With ωB97M-V/SMD//B3LYP-D4, we obtain for the second intermediate in the aqueous cleavage of the Zn-O bond of Zn(OH)(H2O)2-OZn(OH)(H2O)2 (a cluster model of an oxide of In, Ga, Zn or Sn, such as IGZO or ITO) by two HF (3 further explicit waters, etchant at 1 mol/L, its parts already together, a path on which the metal first binds the new group; at this point: with the bond whole and a new group other than water on the metal) a Zn-O Wiberg bond order (bond to the leaving group) of 0.13, an intrinsic atomic orbital charge on the central Zn of 1.58 e, an intrinsic atomic orbital charge on the leaving O of -0.90 e and a Zn-F Wiberg bond order (new bond) of 0.19. Calculations on an O atom (bonded to 2 Ga and 1 Zn; 3.58 Å from the defect) at interstitial H (charge -1; as a hydroxyl; nearest metals Ga at 2.4 Å, Zn at 2.5 Å, Zn at 2.5 Å, Zn at 2.7 Å and Ga at 2.7 Å) in amorphous In-Ga-Zn oxide (In:Ga:Zn = 1:3:2) with LAK on r2SCAN geometries (remark: such values missed their lab check; a learned potential made the glass; metals trap two of the electrons, and in HSE06 such forms are almost never as stable as charge +1; includes a lasting rearrangement of the glass) yield a quadrupole coupling C_Q of ¹⁷O of 4.61 MHz. With r2SCAN with HSE06 band edges, we obtain for Mo in an interstitial position in ordered Ga0.125Al0.875N (#8) (alloy with ordered site occupancies) (remark: a lower state may be missing; a charge may not be stable) a lowest stable charge of -2 e. With RPBE at r2SCAN's lattice, we obtain for the H-Li pair (H_i–Li_Zn) in IGZO (#10) (Ga and Zn ordered in rows, charge 0, C1 symmetry, local vibrational mode: the highest of 3, mainly a stretch of O-H) (remark: rough, as the stretch pulls hard on its neighbours) a harmonic wavenumber of 2837 cm-1.